[rev-vdW-DF2] cubic intermetallic Y₂AuZn [Fm3̄m]: ΔEf = -0.64 eV per atom
[r2SCAN+D3(BJ)] monoclinic C₂H₁₂Ga₂N₂ [P2₁/c], shear strain of +2.25% between the [001] and [010] directions (remark: doubtful): hole conductivity effective mass (directional harmonic mean) = 3.469 mₑ
[DFT (PBEsol)] triclinic Pd₃P₂O₈ [P1̄] (remark: without LO-TO splitting): top zone-centre optical mode = 1124 cm⁻¹
[PET-OMat-S (machine-learned potential)] Sc6MoO12 [R-3]: bulk modulus B = 160 GPa